compound  system  theory  remark  infrared intensity (per cell, field normal to the surface) [km/mol]
β-Si₃N₄(0001) with 6.0 NH₂/nm² and 6.0 NH/nm²  band of the symmetric N-H stretch of hydrogen-bonded NH2 bonded to two Si (one mode per cell) at the reacting site after the step N-MoCl4* + NH3 → N-MoCl3(NH2)* + HCl (earlier: MoCl5 binds at N-H and loses Cl as HCl; one surface proton had also moved), in-plane cell area of 1.5 nm²  DFT (PBEsol)  not checked against measurements; the product may have lower forms  260
α-cristobalite SiO2(101) with 4.9 single silanols per nm²  band of the antisymmetric Mo-Cl stretch of Cl bonded to Mo (one mode per cell) at the reacting site after the step O-MoCl4* + NH3 → O-MoCl3(NH2)* + HCl (earlier: MoCl5 binds at O-H and loses Cl as HCl), 1.6 nm² cell  r2SCAN+rVV10  not checked against measurements; the product may have lower forms  0.6
(2×1) Si(001) with H termination everywhere else  band of the Ge-H stretch of GeH bonded to Ge and two Si (2 modes per cell) at the reacting site after the step Cl* + H* → HCl(g) (with one atom from each of two neighbouring top atoms that aren't dimerised (GeH-Cl and GeH-H); each site atom also has an outer H), in-plane cell area of 2.4 nm²  DFT (PBEsol)  not checked against measurements; the product may have lower forms  41
fully passivated Ge(100)-2×1 with one OH on each dimer atom along one side of the row and one H on each along the other  band of the rock of CH2 bonded to C and N (mixed with the rock of CH3 bonded to C; the lower in wavenumber of 2 such; 2 modes per cell) at the reacting site after the step O-H* + Hf(NEtMe)4 → O-Hf(NEtMe)3* + HNEtMe, in-plane cell area of 1.3 nm²  rev-vdW-DF2  not checked against measurements; the product may have lower forms  1.9
hydroxyl-terminated α-Al₂O₃(0001) (15.3 μ-OH/nm²)  band of the Al-O stretch of OH bonded to two Al and Hf (mixed with the motion of the slab's own bonds; skeletal bend at Al bonded to six O; one mode per cell) at the reacting site before the step O-HfCl3* + H2O → O-HfCl2(OH)* + HCl (earlier: HfCl4 binds at O-H and loses Cl as HCl), in-plane cell area of 1.4 nm²  DFT (PBEsol)  not checked against measurements; less sure, as it couples to atoms that were held  11